A Zn atom (neighbours O at 1.95, 2.00, 2.00 and 2.08 Å; nearest metal In at 2.97 Å; 2.24 Å from the defect) at an O vacancy (charge +1; the missing O was bonded to 2 In, 1 Ga and 1 Zn; nearest metals Zn at 2.2 Å, In at 2.3 Å, In at 2.3 Å, Ga at 2.5 Å and Zn at 3.3 Å) in InGaZnO4 (amorphous) was studied in HSE06 on r2SCAN geometries (remark: a learned potential made the glass; the structure isn't a minimum in HSE06; it may ionize in a larger cell; this form is never the stable one in HSE06), where its local s spin magnetization inside the PAW sphere equals 0.007 electrons, its p spin population ρp inside the atom's PAW sphere equals 0.009 electrons and its on-site d spin population (PAW sphere) equals 0.011 electrons.